Calculated properties

Au$_5$Al, (10$\bar{1}$0)-oriented film, about 13 Å thick ({11-20} on the underlying hexagonal axes) by BLYP → electronic DOS in a window of about ±0.2 eV centered on the Fermi energy 0.327 states/eV per atom
La$_3$Pd$_2$CuAl$_3$(10$\bar{1}$0) slab (No. 189), 6.3 Å film by DFT (r2SCAN) → electronic DOS in a window of about ±0.2 eV centered on the Fermi energy 0.599 states/eV per atom
Pt2Au (I4/mmm) by DFT (r2SCAN) → electronic DOS in a window of about ±0.2 eV centered on the Fermi energy 1.196 states/eV per atom, ⟨v$_F$⟩ 3.716 10⁵ m/s
Ti$_5$Ga$_3$(101) slab (No. 140), 4.4 Å film by hybrid DFT (HSE06) → electronic DOS in a window of about ±0.2 eV centered on the Fermi energy 0.293 states/eV per atom, DOS spin polarization near E$_F$ 22.51 %, maximum local spin moment 1.370 μ_B
YGaI (No. 164), free-standing 2D crystal, 2 layers by rSCAN → electronic DOS in a window of about ±0.2 eV centered on the Fermi energy 0.212 states/eV per atom
TaWAu, (100)-oriented film, about 8 Å thick by DFT (PBEsol) → electronic DOS in a window of about ±0.2 eV centered on the Fermi energy 0.745 states/eV per atom
Sr$_4$Mg$_3$Ag(110) slab (No. 123), 5.7 Å film by DFT (PBEsol) (remark: doubtful) → electronic DOS in a window of about ±0.2 eV centered on the Fermi energy 1.006 states/eV per atom
CrRu$_2$(010) slab (No. 62), 4.0 Å film by PBEsol+SOC → electronic DOS in a window of about ±0.2 eV centered on the Fermi energy 1.234 states/eV per atom, maximum local spin moment 1.519 μ_B, magnitude of the largest atomic orbital magnetic moment 0.020 μ_B